Calculated properties

Within DFT (r2SCAN), a hafnium substitutional on aluminum (HfAl) in gallium aluminum phosphide GaAl$_3$P$_4$ (space group P-43m) (alloy with an ordered atomic arrangement) is found to have a Bader charge of the Hf atom (defect charge +1) of 1.95 e. Within PBEsol on rescaled r²SCAN geometries, an extra N atom in amorphous W2C (in one cell, at the most stable site, with nearby atoms W 1.99, W 2.00, W 2.01, W 2.15, W 2.22 Å away, without zero-point energy) (remark: not checked against measurements; a most stable site has a host atom moved to another place, and a lower one may have been missed; a learned potential made the glass) is found to have a solution energy at the most stable site (per atom, from N2 gas) of -0.93 eV. The band of the symmetric C-H stretch of CH3 bonded to N (2 modes per cell) at the reacting site after the step SiMe3(NMe2) → SiMe3* + NMe2* on bare Cu(100) (1.0 nm² cell) was studied in rev-vdW-DF2 (remark: not checked against measurements; the product may have lower forms), where its infrared intensity (per cell, field normal to the surface) equals 4.2 km/mol. the F_O defect in a-Ga-Zn-O (Ga/Zn = 1/1) (averaged over sites) was studied in HISS (remark: a learned potential made the glass; not checked against measurements; some of its traps are shallow in r2SCAN, and may ionise in a larger cell), where its transition level below conduction band (+1/-1) equals 0.08 eV.